First-principles data

## W(110) surface, no adsorbates or surface termination groups, reaction H2O → OH* + H* (dissociative adsorption), 1.13 nm² cell
r2SCAN+rVV10 results
ΔZPE‡ (transition state minus adsorbed state): -0.18 eV
ΔZPE of the transition state relative to the separated reactants: -0.10 eV
ΔE_ZPE of adsorption, prior to reaction: 0.08 eV
change in zero-point energy from the separated reactants to the product: -0.03 eV

## an isolated pair of neutral F and Ar atoms, lowest electronic state found, spin-unrestricted
scalar-relativistic r2SCAN results
net unpaired electron count at an internuclear distance of 0.9 Å: 1
net unpaired electron count at an internuclear distance of 1 Å: 1
net unpaired electron count at an internuclear distance of 1.1 Å: 1
net unpaired electron count at an internuclear distance of 1.2 Å: 1
net unpaired electron count at an internuclear distance of 1.3 Å: 1
net unpaired electron count at an internuclear distance of 1.4 Å: 1